Calculations on LaYO2(O2) (space group Cm) with GW (G0W0 from r²SCAN) yield a theoretical minimum direct energy gap of 6.28 eV, a quasi-particle pole strength at the valence band top of 0.77, a Z(CBM) of 0.82, a theoretical band gap in the presence of spin-orbit coupling of 6.15 eV and a theoretical spin-orbit-corrected direct band-gap energy of 6.27 eV.
Calculations on Rb3IrO4 (space group I4/mmm) with hybrid DFT (HSE06) yield a theoretical minimum direct energy gap of 1.78 eV.
Calculations on CaPTe3 (space group P21/c) with hybrid DFT (HSE06) yield a theoretical minimum direct energy gap of 1.93 eV, a theoretical band gap in the presence of spin-orbit coupling of 1.75 eV and a theoretical spin-orbit-corrected direct band-gap energy of 1.92 eV.
With hybrid DFT (HSE06), we obtain for Sr4P2BrCl (space group P2/m) a theoretical minimum direct energy gap of 2.17 eV and a theoretical band gap in the presence of spin-orbit coupling of 2.16 eV.
Calculations on Tl2ReBr4Cl2 (space group C2/m) with hybrid DFT (HSE06) yield a theoretical minimum direct energy gap of 2.72 eV.
With hybrid DFT (HSE06), we obtain for Na2BiSbSe4 (space group I-4m2) a theoretical minimum direct energy gap of 0.42 eV and a theoretical band gap in the presence of spin-orbit coupling of 0.00 eV.
With DFT (r2SCAN), we obtain for TlBa2RuO6 (space group C2/m) a theoretical minimum direct energy gap of 0.72 eV and a theoretical band gap in the presence of spin-orbit coupling of 0.59 eV.
Calculations on C18H10N2O (space group P-1) with r²SCAN+rVV10 yield a theoretical minimum direct energy gap of 1.99 eV.